At the a mean-field microkinetic model on rev-vdW-DF2 (worse than guessing on published processes) level, thermal ALD of ruthenium films on Ru(0001) from RuCl4, with Si2H6 as the second reactant (doses: 10 Pa for 2 s then 100 Pa for 10 s, with 5 s purges) (remark: this model missed its lab check; some by-products' volatility is assumed; by-products leave only because the model's crowding weakens their binding; unlimited, CVD-like growth from an endless supply of gas; the outcome rests on a by-product's vapour pressure, which is very unsure) shows a net growth per cycle of ruthenium at a deposition temperature of 400 °C of 46 atoms/nm².